DFT results

Task: estimate the vdW-DF result for a 2D slab of rhombohedral WS₂ (thickness of 3 layers).
Answer: cleaving energy 0.36 J/m²

Q: What does PBE+D3(BJ) give for a 2D slab of Sn₂TiS₆ (C2/m) (1L)?
A: The cleaving energy is 0.36 J/m².

Task: estimate the PBE+D3(BJ) result for a 2D slab of Bi₂SSe₂ (R3̄m) (thickness of 3 layers).
Answer: cleaving energy 0.40 J/m²

Q: What does LDA give for a 2D slab of ZrCeO₂S₂ (R3m) (1L)?
A: The cleaving energy is 0.17 J/m².